Computed values

1. LiBiNiF₆ [P4₂nm]: r²SCAN+U CBM effective mass 10.00 m_e
2. TlGeAsO₆ [P312]: r²SCAN CBM effective mass 0.19 m_e